First-principles data

[HSE06-D3(BJ)//r2SCAN+rVV10] amorphous SiO2 film surface with an areal OH density of 4.1/nm², reaction [C2H3O2]* + Ru(C6H6)(chd) → [C2H3O2]Ru(C6H6)* + chd (Ru(C6H6)(chd) = (benzene)(1,3-cyclohexadiene)ruthenium) at a full inhibitor layer of acetic acid (bound by AcOH + OH* → C2H3O2* + H2O; 3.4 per nm²), 1.45 nm² cell (remark: not checked against measurements; from a constrained structure, not a true saddle; one patch of a glass that a learned potential made; the products lie above the transition state; the slab has a lower form): TS energy relative to separated reactants = 2.43 eV